DFT results

NbSnS2Se2 [P-3m1, trigonal], vanadium incorporated on the Sn sublattice, 1-in-4 replacement | optB88-vdW (remark: doubtful: it includes the strain energy of another functional's geometry) | energy of substitution -1.4 eV